{"compound": "BeCd3Se4", "space_group": "P-43m", "system": "silver interstitial", "method": "r2SCAN+rVV10", "remark": "may include the filling of a band", "binding energy Eb of one inserted Ag atom [eV]": -2.08}
{"compound": "Hf2LaN3", "space_group": "P-3m1", "method": "r2SCAN meta-GGA", "B0 [GPa]": 204}